According to r2SCAN on HSE06 geometries, Li on Hf's site in monoclinic HfO2 (P21/c) (charge -2, spin 1/2, about C1 symmetry, nucleus: Hf with 7 O at 2.04 to 2.26 Å, 4.76 Å from the atom with the most spin) (remark: this charge is never the stable one; the isotropic part lacks core polarization) has a ¹⁷⁷Hf isotropic hyperfine parameter a_iso of 0.85 MHz and an axial part (A∥ − A_iso)/2 of the ¹⁷⁷Hf hyperfine tensor of 0.64 MHz.